DFT results

When silicon at the Σ5 (310)[001] symmetric tilt grain boundary in fcc aluminum (1.01 nm² per solute atom) is calculated with DFT-r2SCAN (remark: not checked against measurements), the E(solute at its most stable site on either fracture surface) − E(solute on a substitutional site in bulk Al) is -0.54 eV.